Simulation summary

rVV10 predicts that TeSe2 (C2) (-3% uniaxial strain along [010], other dimensions held) (remark: doubtful: it relaxed to a cell whose proportions differ from the given one's by over 8%; without LO-TO splitting) has a highest-frequency Γ mode without LO–TO splitting of 166 cm^-1.